Q: What does PBEsol+SOC give for Al₂Co₃Si (P4/mmm) ((100)-layered antiferromagnetic order)?
A: The total magnetic moment per atom is 0.00 μ_B/atom.

Q: What does WC give for Co₂CrMnZr₂ (Cmcm) (remark: doubtful)?
A: The total magnetic moment per atom is 0.12 μ_B/atom.

Q: What does DFT (PBEsol) give for Fe₄GaOs₂Sn (Amm2) (under biaxial strain of -1.2% in the (010) plane)?
A: The total magnetic moment per atom is 1.18 μ_B/atom.

Task: estimate the DFT (PBEsol) result for CrCuPt₆ (P4/mmm) (P4/mmm-type order, 33% pairs of dissimilar atoms).
Answer: total magnetic moment per atom 0.23 μ_B/atom

Q: What does HSE06 hybrid DFT give for Gd2BiO2 (I4/mmm) (+3% shear strain between [001] and [100])?
A: The total magnetic moment per atom is 2.80 μ_B/atom.

Task: estimate the TM result for MnN (I4/mmm) (under biaxial strain of +1% in the (001) plane).
Answer: total magnetic moment per atom 0.00 μ_B/atom

Q: What does PBEsol+SOC give for Mn₂SiV (P4/mmm) (+3% (001) biaxial strain, out-of-plane dimension fixed)?
A: The total magnetic moment per atom is 0.23 μ_B/atom.

Q: What does MS2 give for FrCrTe2 (R-3m)?
A: The total magnetic moment per atom is 0.75 μ_B/atom.